First-principles data

At the HISS level, an O vacancy near the interface of SiO2 on Si(001) (0.6 Å into the amorphous SiO2 from interface 2, at a site bonded to 2 Si) (remark: one site in one model; one charge is only metastable; the same calculation in HSE06 missed its lab check) shows a thermodynamic transition level ε(+2/+1) relative to the Si valence band maximum of -0.07 eV, a thermodynamic transition level ε(+2/0) relative to the Si valence band maximum of -0.72 eV and a thermodynamic transition level ε(+1/0) relative to the Si valence band maximum of -1.37 eV.

According to HSE06, an O vacancy near an interface of the HfO₂/SiO₂/Si(110) stack (in a-HfO₂, 0.9 Å from interface 2, the first SiO₂–HfO₂ interface, 3-fold Hf-coordinated site) (remark: one site in one model; a lower structure may be missing; this method missed its lab check) has a thermodynamic transition level ε(+2/0) relative to the Si valence band maximum of 0.81 eV, a (+2/0) charge transition level below the CBM of Si of 0.32 eV, a thermodynamic charge-state transition energy (+2/0) measured from the valence band top of amorphous SiO₂ of 4.52 eV, a thermodynamic transition level (+2/0), energy below the conduction band minimum of amorphous SiO₂ of 2.95 eV, a thermodynamic charge-state transition energy (+2/0) measured from the valence band top of amorphous HfO₂ of 3.63 eV and a thermodynamic transition level (+2/0), energy below the conduction band minimum of amorphous HfO₂ of 1.92 eV.